crystal; space group; theory; calculated energy gap [eV]
Sr5P3H; P63/mcm; HSE06; 1.5